Relaxed structures from a DFT study of the reaction SbH* → Sb* + H* (decomposition of an adsorbed fragment; the group's H moves to a surface Ge atom that is bonded to its site) bridging neighbouring atoms of two dimers in one row (Si and Si) on otherwise clean Si0.5Ge0.5(001)-2×1, strained to the lattice of Si (−2.0%)

They can include metastable forms and reference structures, such as a clean host or a free molecule. Learned potentials proposed many of the starting structures, and made any amorphous part.

A slab (Ge56H33SbSi56, net moment 2 μB), relaxed in r2SCAN+rVV10 with the first 64 atoms held:
146
Lattice="15.3748 0 0 0 15.3748 0 0 0 25" pbc="T T F"
H 1.922 0.803 6.033
H 5.766 0.766 6
H 9.609 0.803 6.033
H 13.453 0.766 6
H 1.922 3.04 6.033
H 9.609 3.04 6.033
H 5.766 3.078 6
H 13.453 3.078 6
H 1.922 4.647 6.033
H 5.766 4.647 6.033
H 9.609 4.61 6
H 13.453 4.61 6
H 1.922 6.884 6.033
H 5.766 6.884 6.033
H 9.609 6.921 6
H 13.453 6.921 6
H 1.922 8.453 6
H 5.766 8.453 6
H 9.609 8.453 6
H 13.453 8.491 6.033
H 13.453 10.728 6.033
H 1.922 10.765 6
H 5.766 10.765 6
H 9.609 10.765 6
H 1.922 12.335 6.033
H 5.766 12.335 6.033
H 9.609 12.297 6
H 13.453 12.335 6.033
H 1.922 14.571 6.033
H 5.766 14.571 6.033
H 9.609 14.609 6
H 13.453 14.571 6.033
Si 1.922 1.922 7.018
Ge 5.766 1.922 7.018
Si 9.609 1.922 7.018
Ge 13.453 1.922 7.018
Si 1.922 5.766 7.018
Si 5.766 5.766 7.018
Ge 9.609 5.766 7.018
Ge 13.453 5.766 7.018
Ge 1.922 9.609 7.018
Ge 5.766 9.609 7.018
Ge 9.609 9.609 7.018
Si 13.453 9.609 7.018
Si 1.922 13.453 7.018
Si 5.766 13.453 7.018
Ge 9.609 13.453 7.018
Si 13.453 13.453 7.018
Si 0 1.922 8.424
Ge 3.844 1.922 8.424
Si 7.687 1.922 8.424
Ge 11.531 1.922 8.424
Ge 0 5.766 8.424
Si 3.844 5.766 8.424
Ge 7.687 5.766 8.424
Ge 11.531 5.766 8.424
Ge 0 9.609 8.424
Si 3.844 9.609 8.424
Si 7.687 9.609 8.424
Si 11.531 9.609 8.424
Ge 0 13.453 8.424
Ge 3.844 13.453 8.424
Si 7.687 13.453 8.424
Si 11.531 13.453 8.424
Si 7.667 -0.001 9.796
Si 15.318 0.029 9.814
Ge 7.665 3.818 9.838
Ge 15.319 3.812 9.844
Si 3.884 3.87 9.798
Si 11.575 3.851 9.845
Ge 3.835 7.683 9.808
Ge 7.664 7.714 9.845
Ge 11.559 7.705 9.832
Si 15.36 7.685 9.816
Si 0.008 11.532 9.817
Ge 3.874 11.508 9.83
Si 7.698 11.532 9.768
Si 11.572 11.543 9.761
Ge 11.532 15.338 9.875
Ge 3.836 15.372 9.878
Si 1.846 0.026 11.15
Si 1.881 7.712 11.134
Si 1.915 11.496 11.139
Si 9.642 11.566 11.055
Ge 1.958 3.81 11.153
Ge 9.637 3.833 11.206
Si 9.621 7.696 11.153
Si 9.543 15.336 11.186
Si 13.465 0.007 11.301
Si 13.427 3.818 11.308
Ge 5.745 3.852 11.327
Ge 5.732 7.688 11.33
Ge 13.493 7.696 11.307
Ge 5.828 11.546 11.28
Ge 13.474 11.556 11.255
Ge 5.793 15.363 11.33
Si 9.697 9.653 12.346
Si 1.915 1.889 12.536
Si 9.583 1.871 12.528
Ge 1.946 5.793 12.517
Si 1.972 9.603 12.484
Ge 1.904 13.444 12.496
Si 9.522 13.394 12.507
Ge 9.594 5.827 12.611
Si 13.433 1.915 12.7
Si 13.514 9.64 12.696
Si 13.509 13.479 12.704
Ge 5.713 1.923 12.817
Ge 13.45 5.733 12.779
Ge 5.744 5.772 12.839
Ge 5.743 9.633 12.767
Ge 5.803 13.437 12.839
Si 7.894 9.653 13.774
Ge 11.492 9.588 13.946
Si 0.113 9.609 13.963
Ge 11.463 13.403 13.952
Ge 0.032 1.841 14.06
Ge 7.78 1.789 14.125
Si 3.685 2.02 14.093
Ge 11.454 2.048 14.062
Si 0.087 5.816 14.067
Si 3.712 9.686 14.059
Si 3.742 13.306 14.074
Si 0.053 13.564 14.083
Ge 3.715 5.71 14.178
Ge 11.444 5.672 14.19
Si 7.822 13.449 14.159
Ge 7.725 5.927 14.277
Si 1.012 11.585 14.793
Ge 10.496 0.008 14.898
Si 1.002 3.841 14.856
Ge 2.854 15.334 14.894
Ge 8.746 3.845 15.021
Si 0.775 7.74 15.204
Si 8.348 11.4 15.246
Si 3.167 7.755 15.28
Si 8.425 7.995 15.329
Ge 10.8 11.486 15.293
Ge 10.866 7.731 15.367
Ge 3.281 11.503 15.648
Si 8.223 15.291 15.621
Ge 3.255 3.796 15.729
Si 11.05 3.81 15.664
Ge 0.472 15.357 15.704
H 3.633 7.817 16.697
Sb 7.234 9.709 16.934
